Task: estimate the r2SCAN result for the (11-20) Al3InP3Sb surface [R3m, No. 160] (thickness t = 6.1 Å).
Answer: surface energy 0.80 J/m2

Q: What does MS0 give for the (11-20) HgNa2K2As2 surface [R-3m, No. 166] (thickness t = 5.3 Å) (remark: doubtful: it includes the strain energy of another functional's geometry)?
A: The surface energy is 0.23 J/m2.

Q: What does PET-OMAD-S (machine-learned potential) give for the (010) ordered Zr0.4Ti0.6C surface [Immm, No. 71] (thickness t = 8.9 Å)?
A: The surface energy is 1.79 J/m2.

Q: What does PBEsol give for the (010) surface of Mg2Ag3In [Cmmm] (20.8 Å film)?
A: The surface energy is 0.79 J/m2.

Q: What does MACE-MPA-0 (machine-learned potential) give for the (10-10) surface of Sr3PtGa3Ge2 [P-62m] (12.4 Å film)?
A: The surface energy is 0.63 J/m2.

Task: estimate the LDA result for the (010) ordered Sr0.2Ca0.8O surface [C2/m, No. 12] (thickness t = 3.4 Å) (remark: doubtful: it includes the strain energy of another functional's geometry).
Answer: surface energy 1.43 J/m2

Task: estimate the PBEsol+D3(BJ) result for the (100) SnGa2ZnSr surface [Imm2, No. 44] (thickness t = 8.9 Å) (remark: doubtful: it includes the strain energy of another functional's geometry).
Answer: surface energy 1.04 J/m2

Task: estimate the vdW-DF-cx result for the (100) WHfO4 surface [P4/nmm, No. 129] (thickness t = 5.3 Å) (remark: doubtful: it includes the strain energy of another functional's geometry).
Answer: surface energy 2.08 J/m2

Q: What does MS1 give for the (101) Ir4Ti4Zr5 surface [I4/m, No. 87] (thickness t = 11.9 Å) (remark: doubtful: it includes the strain energy of another functional's geometry)?
A: The surface energy is 2.01 J/m2.

Task: estimate the PET-OMat-S (machine-learned potential) result for the (110) surface of Zr2Ti2VN5 [I4mm] (6.5 Å film).
Answer: surface energy 0.97 J/m2

Task: estimate the r2SCAN+D3(BJ)-ATM result for the (010) facet of silver selenide (Ag2Se) [Pnma, No. 62] (thickness t = 9.6 Å).
Answer: surface energy 0.39 J/m2

Q: What does r2SCAN give for the (010) surface of Ba6PtAs2 [C2/m] (4.6 Å film) (remark: doubtful: it includes the strain energy of another functional's geometry)?
A: The surface energy is 0.46 J/m2.

Task: estimate the r2SCAN result for the (11-20) surface of In2Al2NP3 [P3m1] (7.7 Å film).
Answer: surface energy 0.72 J/m2

Task: estimate the PBEsol result for the (11-20) surface of Pb2CdSnTe4 [R3m] (11.2 Å film).
Answer: surface energy 0.37 J/m2

Task: estimate the HSE06 result for the (010) surface of orthorhombic CoSe2 [Pnnm] (14.3 Å film) (remark: doubtful: it includes the strain energy of another functional's geometry).
Answer: surface energy 0.28 J/m2

Q: What does r2SCAN+SOC give for the (110) surface of TiWMoAl [F-43m] (4.4 Å film)?
A: The surface energy is 2.29 J/m2.